Crystal & Case & Method & Remark & Result \\
\hline
gaseous LiC11H26N3, the monomer of Li2(C11H26N3)2 (C11H26N3 has SMILES CN(C)CCN(C)CC[N-]C(C)(C)C) & from the crystal with space group P21/c, 4 formula units per primitive cell, an ordered model of a disordered crystal & rev-vdW-DF2 & - & dipole moment magnitude 6.10 D \\
gaseous CH3Si(CH3)2GeH3 & - & ωB97X-D3(BJ) & - & magnitude of the dipole moment 1.54 D \\
gaseous C6H18Cl2NSbSi2 (SMILES C[Si](C)(C)[N]([Sb]([Cl])[Cl])[Si](C)(C)C) & from the crystal, s.g. P-1, 4 f.u./primitive cell & rev-vdW-DF2 & - & dipole moment magnitude 3.78 D; mean distance between bonded antimony and chlorine atoms 2.401 Å; mean distance between bonded antimony and nitrogen atoms 2.036 Å; mean distance between bonded silicon and nitrogen atoms 1.777 Å; mean distance between bonded silicon and carbon atoms 1.881 Å \\
gaseous Mn(C13H9)(CO)3 (C13H9 has SMILES c1ccc2c(c1)cc1cccc[c-]12) & from the crystal structure (P212121, Z = 8, primitive cell) & rev-vdW-DF2 & - & dipole moment magnitude 4.27 D; mean distance between bonded manganese and carbon atoms 2.036 Å \\
gaseous W(CH3)Br4 & - & ωB97X-D3(BJ) & - & magnitude of the dipole moment 1.63 D \\
neutral Lu atom interacting with a neutral Hg atom in vacuum & lowest electronic state found, positive when Hg carries the partial positive charge & scalar-relativistic r2SCAN & - & dipole moment μ at an interatomic distance of 1.6 Å -4.10 D; dipole moment μ at an interatomic distance of 1.8 Å -0.79 D; dipole moment μ at an interatomic distance of 2 Å -0.75 D; dipole moment μ at an interatomic distance of 2.2 Å -0.71 D; dipole moment μ at an interatomic distance of 2.4 Å -0.73 D; dipole moment μ at an interatomic distance of 2.6 Å -0.79 D \\
gaseous Hf(C12H24N3)2Cl2 (C12H24N3 has SMILES CC(C)N=C([N-]C(C)C)N1CCCCC1) & from the solid, SG P-1, 2 formula units in the primitive cell, packing transferred from the Ti analogue (hypothetical) & rev-vdW-DF2 & - & dipole moment magnitude 8.23 D; mean distance between bonded hafnium and chlorine atoms 2.409 Å; mean distance between bonded hafnium and nitrogen atoms 2.207 Å \\
gaseous RuCl3F & - & ωB97X-D3(BJ) & a ground state's spin is unsure & magnitude of the dipole moment 0.13 D \\
gaseous Al(OH)(Me-amd)2 & name: bis(N,N'-dimethylacetamidinato)(hydroxo)aluminium & ωB97M-V without VV10//ωB97X-D3(BJ) & - & permanent electric dipole moment 3.79 D \\
gaseous CH3B(CH3)SiF2CH3 & - & ωB97X-D3(BJ) & - & magnitude of the dipole moment 2.68 D \\
gaseous Ta(CH3O)(OH)4 & - & ωB97X-D3(BJ) & - & magnitude of the dipole moment 1.48 D \\
neutral Hf atom interacting with a neutral Hg atom in vacuum & lowest electronic state found, positive when Hg carries the partial positive charge & scalar-relativistic r2SCAN & - & dipole moment μ at an interatomic distance of 1.6 Å -3.63 D; dipole moment μ at an interatomic distance of 1.8 Å -3.20 D; dipole moment μ at an interatomic distance of 2 Å -2.53 D; dipole moment μ at an interatomic distance of 2.2 Å -0.59 D; dipole moment μ at an interatomic distance of 2.4 Å -0.38 D; dipole moment μ at an interatomic distance of 2.6 Å -0.28 D \\
gaseous Ti(N(CH3)2)(CH3O)Cl2 & - & ωB97X-D3(BJ) & - & magnitude of the dipole moment 4.16 D \\
gaseous Rh(CH3CH2O)(CO)4 & - & ωB97X-D3(BJ) & - & magnitude of the dipole moment 2.27 D \\
gaseous LaH(OEt)2 & name: diethoxohydridolanthanum & ωB97M-V without VV10//ωB97X-D3(BJ) & - & permanent electric dipole moment 4.41 D \\
gaseous NbI(CO)4 & - & ωB97X-D3(BJ) & - & magnitude of the dipole moment 0.41 D \\
gaseous RuHBr(CO)4 & - & ωB97X-D3(BJ) & - & magnitude of the dipole moment 4.11 D \\
gaseous Sc(OH)3 & - & ωB97X-D3(BJ) & a structure keeps a stray imaginary mode & magnitude of the dipole moment 0.06 D \\
gaseous Ta(N(CH3)2)4(NH2NH) & - & ωB97X-D3(BJ) & - & magnitude of the dipole moment 2.04 D \\
gaseous Zr(NH2)4 & - & ωB97X-D3(BJ) & - & magnitude of the dipole moment 0.01 D \\
gaseous Nb(HCOO)(CH3)2Cl2 & - & ωB97X-D3(BJ) & - & magnitude of the dipole moment 3.07 D \\
gaseous TaH3(HCOO)Cp & - & ωB97X-D3(BJ) & - & magnitude of the dipole moment 3.16 D \\
gaseous CH3SiCl(CH3)SiF2CH3 & - & ωB97X-D3(BJ) & - & magnitude of the dipole moment 1.73 D \\
gaseous triplet IrH(O)(PF3)3 & - & ωB97X-D3(BJ) & a species has a lower, rearranged form; a species is a high-lying triplet, not what would really form & magnitude of the dipole moment 1.47 D \\
gaseous MoO(GeH2Cl)Cl3 & - & ωB97X-D3(BJ) & - & magnitude of the dipole moment 0.82 D \\
gaseous Mo((CH3)3CN)2(CH3NCH2)(N(CH3)2) & - & ωB97X-D3(BJ) & - & magnitude of the dipole moment 0.85 D \\
gaseous MoH(EtCp)2(NH2) & - & ωB97X-D3(BJ) & - & magnitude of the dipole moment 1.71 D \\